1. Ta₃Co₈Al (No. 12), at 1.5 GPa: PBE near-Fermi-level density of states (DOS, window half-width ≈ 0.4 eV) 0.690 states/eV per atom
2. W6ZnSiSe6 (P-6): GFN1-xTB (tight binding) near-Fermi-level density of states (DOS, window half-width ≈ 0.4 eV) 0.104 states/eV per atom
3. Ru₂CoSn (No. 131): PBEsol near-Fermi-level density of states (DOS, window half-width ≈ 0.4 eV) 1.313 states/eV per atom, spin polarisation in the vicinity of the Fermi level -27.88 %, largest on-site spin moment 1.976 Bohr magnetons, ΔE vs. Fm3̄m order 47.96 meV/atom
4. Nb₄CN₃ (No. 25): PBEsol near-Fermi-level density of states (DOS, window half-width ≈ 0.4 eV) 0.325 states/eV per atom